We ran PBEsol on 2H-zinc selenide (+3% strain applied along the [1-100] axis) and found that its strain-induced change in total energy is 4.298 meV/atom and its axial stress under uniaxial loading (tensile positive) is 2.333 GPa.